{"formula": "Hf3TaAu8", "sg": "Immm", "xc": "r2SCAN meta-GGA", "crystal density [g/cm^3]": 17.68, "mean nearest-neighbour distance [Å]": 2.732, "a [Å]": 4.663, "unit-cell edge length b [Å]": 8.099, "lattice parameter c [Å]": 11.40, "avg. NN distance at the Hf site (14 neighbors) [Å]": 3.028}
{"formula": "C8H20Cl4Se2Sn", "sg": "P2_1/c", "xc": "r2SCAN+D3(BJ)", "effective mass of electrons [m₀]": 1.74}